Simulation summary

crystal & case & functional & remark & reverse activation barrier, Ea,rev [eV] \\
\hline
Si(100) 2×1 with both atoms of every dimer bearing one Cl & etch step (*Ge)2(*GeCl)SiCl + Cl(g) → (*Ge)(*GeCl)SiCl2 + *Ge• (Cl• breaking the Si-Ge back bond, from the Si side; Ge in place of three of the site's Si neighbours), surface unit cell of 1.18 nm² & r2SCAN+rVV10 & this method missed its lab check on barriers; its electronic state is in doubt; semilocal DFT tends to lower or remove radicals' barriers; the saddle covers only part of the step; the saddle may be that of another motion & 0.55 \\